Compound & Symmetry & Theory & Compression modulus [GPa] \\
\hline
Ga6As5Sb & Cm & MACE-MPA-0 (machine-learned potential) & 47 \\
TiTa2NbC4 & P4/mmm & PBEsol & 321 \\
Rb2NbF2Br4 & C2/m & PET-MAD-S 1.6 (machine-learned potential) & 11 \\
NiCuSn6 & R-3 & r2SCAN & 67 \\